PtIrSc₂ [P4/mmm], (110) face, d_slab = 4.5 Å | GGA-PBEsol | calculated bandgap: 0.00 eV
Hg2ZnTe3 [Cc], (010) surface, 13.5 Å film | PET-OMAD-S (machine-learned potential) | surface energy: 0.22 J m-2
Sn₃Zr₂Se₁₀ [C2/m] | rVV10 | formation energy: -0.69 eV/atom
TiSi2-type Al₂Ru, Pb_{Al} defect, 1 in every 32 substituted | vdW-DF3-opt2 (remark: doubtful: it includes the strain energy of another functional's geometry) | substitution energy E_sub: 3.34 eV
Pt₅Y₂Si₂ [P4/mmm], neutral V_{Y} defect (12-fold site), periodic cell with 36 atoms | r2SCAN meta-GGA | electronic DOS in a window of about ±0.4 eV centered on the Fermi energy: 0.401 states/eV per atom
In₂Na₂GeSe₆ [Cc], Sb_{Ge} defect, 1 in every 4 substituted | HSE06 hybrid DFT (remark: doubtful: it includes the strain energy of another functional's geometry) | substitution energy E_sub: 1.67 eV
SnPbZnMgTe₄ [P2/m] | GGA-PBEsol | bulk modulus: 50 GPa
ordered MoS₀.₅SeTe₀.₅ [P3m1], Cl_{Se} defect (site 1 of 2), dopant: Cl, 25% | r²SCAN+rVV10+SOC | total magnetic moment per cell: 0.995 μ_B | largest single-site spin moment (m_max): 0.856 μ_B | largest single-atom μ_orb (magnitude): 0.037 μ_B
ZnAgPd₃ [C2/m], neutral Cᵢ defect, 30-atom cell, chemical potentials of the pure elements | GGA-PBEsol | energy of formation: 1.77 eV
InCa₅Si₂ [Fmmm], neutral Nᵢ defect, 32-atom cell, chemical potentials of the pure elements | r2SCAN meta-GGA | energy of formation: -1.29 eV
Zn₂SiO₄ phase II, Pd_{Zn} defect, 1 in every 12 substituted | GGA-PBEsol (remark: doubtful) | calculated widest band gap in the vicinity of the Fermi level: 0.472 eV [observed: undoped Zn2SiO4 (willemite, R-3): band gap = 5.4 eV]
WTaSe₃Te [Imm2], neutral V_{W} defect, periodic cell with 24 atoms | r²SCAN+rVV10 | electronic DOS in a window of about ±0.4 eV centered on the Fermi energy: 0.462 states/eV per atom
FePd6In [P4/mmm], Cd substituting for In, 1 in 4 | MACE-MPA-0 (machine-learned potential) | substitution energy E_sub: 0.76 eV
VNb₂ZrN₄ [Imm2], (100) face, d_slab = 7.4 Å | HSE06 hybrid DFT (remark: doubtful: it includes the strain energy of another functional's geometry) | surface energy: 2.64 J m-2
Ga4Al4AsSb7 [Cm] | r2SCAN meta-GGA | formation energy: -0.27 eV/atom
Ba3Pt4Sn4 [I-42m], Sr substituting for Ba, 1 in 9 | GGA-PBEsol | substitution energy E_sub: 0.02 eV